First-principles data

DFT-r2SCAN gives hexagonal Ru7B3 (P63mc) (+1% (10-10) biaxial strain) a density of states within about 0.4 eV of the Fermi level of 0.841 states/eV per atom, an energy relative to the unstrained cell of 3.447 meV/atom and a mean in-plane stress, positive in tension of 4.802 GPa.